Simulation summary

* Al1 Ga1 Mg2 Pt2 (P-3m1), (2+2) SL: PET-OMat-S (machine-learned potential) heat of formation -0.74 eV atom⁻¹
* Ba2PtCuBiSb (P-6m2), 1 + 1 superlattice: PBEsol heat of formation -0.75 eV atom⁻¹
* HfW2N (P4/nmm): MACE-MPA-0 (machine-learned potential) heat of formation -0.80 eV atom⁻¹
* Au1 In3 Pt1 (P2/c), (2+2) SL: r2SCAN heat of formation -0.38 eV atom⁻¹
* Al1 Fe2 Ga1 Hf2 Ir2 (P-4m2), (2+2) SL: r2SCAN heat of formation -0.67 eV atom⁻¹
* WIr2Pt2 (P4/m), 1 + 1 superlattice: r²SCAN-L (remark: doubtful: it includes the strain energy of another functional's geometry) heat of formation -0.13 eV atom⁻¹
* Hf4 Sn1 Zn1 (P4/nmm), (2+2) SL: r2SCAN heat of formation -0.20 eV atom⁻¹
* Cd1 Ni1 Pt1 Ti1 (I-4m2): MACE-MPA-0 (machine-learned potential) heat of formation -0.44 eV atom⁻¹